Calculated properties

The (11-20) face of CuNiSr2 (space group R3m) (6.2 Å thick film) was studied in HISS (remark: doubtful: it includes the strain energy of another functional's geometry), where its surface energy equals 0.6 J/m².